DFT results

compound & symmetry & measured & method & energy of formation from the elements within the RPA [eV atom⁻¹] & RPA atomization energy per atom [eV atom⁻¹] \\
\hline
nickel silicide (NiSi) & Pmmn & NiSi (Pnma): formation enthalpy = -89.6 kJ/mol (298 K) & the RPA on formation and cohesion (on PBE's orbitals) & -0.35 & 4.53 \\
zinc-blende PdH & - & PdH (Fm-3m): cohesive energy = 3.29 eV per atom & the RPA on formation and cohesion (on PBEsol's orbitals) & -0.01 & 2.95 \\